{"compound": "rutile titanium dioxide", "space_group": "P42/mnm", "system": "point defect Cu_Ti, charge +2, spin 5/2, about C1 symmetry, nucleus: Ti with 6 O at 1.82 to 2.13 Å, 3.19 Å from the atom with the most spin", "method": "DFT-HSE06", "remark": "hardly checked against measurements for such a metal; a lower, rearranged state exists", "principal value of A(⁴⁷Ti) with the smallest magnitude [MHz]": 1.43, "principal titanium-47 hyperfine parameter of intermediate magnitude [MHz]": 1.54, "⁴⁷Ti principal hyperfine coupling constant (largest in magnitude) [MHz]": 1.64, "core contribution to A_iso(⁴⁷Ti) [MHz]": -0.36}